DFT results

Formula; Space group; lab value; Theory; Result
monoclinic Th2TaReN6; P2_1/c; -; DFT (r2SCAN); volume per atom 13 Å3/atom
hexagonal SrMnOS; P6_3mc; -; DFT (r2SCAN); ΔEf -2.2 eV/atom
orthorhombic vanadium diiodide; Pnnm; "VI2 (P-3m1): cohesive energy 3.4 eV per atom (heats of formation); VI2 (β): density 5.25 g/cm³"; DFT (r2SCAN); "mass per unit volume 5.30 g cm⁻³; formation energy with respect to competing phases 94 meV/atom; cohesive energy of the solid 3.17 eV/atom"
trigonal Ca7Zr3Sb2O18; P3; -; hybrid DFT (HSE06); calculated bandgap energy 5.6 eV
orthorhombic TmAgSe2; P2_12_12_1; -; DFT (r2SCAN); volume per atom 24 Å3/atom
orthorhombic CsNiMnF6; Imma; -; DFT (r2SCAN); "maximum on-site magnetic moment 3.26 Bohr magnetons; μ_0M_s 0.00 T; energy gain of the FM state over the most stable alternative spin configuration -17 meV per magnetic atom"
Mg3SiS4Br2; P21; -; diffusion Monte Carlo on cohesion (with LDA's fixed nodes, against r2SCAN); DMC correction to E_coh -0.02 eV/atom
monoclinic niobium tetraiodide; C2/m; NbI4 (Cmc21): formation enthalpy -260 kJ/mol; r2SCAN+D4; ΔEf -0.6 eV/atom